Simulation summary

We ran r²SCAN on ordered HgSe$_{0.75}$Te$_{0.25}$ [R$\bar{3}$m, rhombohedral] (remark: without LO-TO splitting) and found that its highest zone-center phonon is 133 cm-1.
We ran r²SCAN on ZnTaF$_6$ [P312, trigonal] (remark: doubtful: a missing or small moment may come from starting with too little spin, or none; without LO-TO splitting) and found that its highest zone-center phonon is 599 cm-1.
When ordered Mg$_{0.5}$Hg$_{0.5}$Se [Pmn2$_1$, orthorhombic] is calculated with r²SCAN (remark: without LO-TO splitting), the highest zone-center phonon is 259 cm-1.
We ran r²SCAN on HgSbOSe [C2, monoclinic] (remark: without LO-TO splitting) and found that its highest zone-center phonon is 543 cm-1.
We ran r²SCAN on ordered InP$_{0.2}$Sb$_{0.8}$ [R3m, rhombohedral] (remark: without LO-TO splitting) and found that its highest zone-center phonon is 297 cm-1.
We ran PET-MAD-S 1.6+D3(BJ) (machine-learned potential) on ZnAsInS$_4$ [Imma, orthorhombic] (remark: without LO-TO splitting) and found that its highest zone-center phonon is 357 cm-1.
We ran GGA-PBEsol on TiSiC$_2$ [R3m, rhombohedral] (under biaxial strain of +1% in the (0001) plane) (remark: without LO-TO splitting) and found that its highest zone-center phonon is 802 cm-1.
We ran PET-OMat-S (machine-learned potential) on ScRuGa [P$\bar{6}$2m, hexagonal] (remark: without LO-TO splitting) and found that its highest zone-center phonon is 295 cm-1.
When WMoGeSi3 [Amm2] is calculated with GGA-PBEsol (remark: without LO-TO splitting), the highest zone-center phonon is 415 cm-1.
We ran HSE on Pt$_6$SnPb$_5$ [R32, rhombohedral] (under biaxial strain of -2.25% in the (0001) plane) (remark: without LO-TO splitting) and found that its highest zone-center phonon is 176 cm-1.
We ran GGA-PBEsol on CuRh$_2$Pt [I4/mmm, tetragonal] (remark: without LO-TO splitting) and found that its highest zone-center phonon is 243 cm-1.
When InScGe$_2$O$_7$ [C2, monoclinic] (with the lattice vectors of YScGe$_2$O$_7$) is calculated with r²SCAN (remark: without LO-TO splitting), the highest zone-center phonon is 982 cm-1.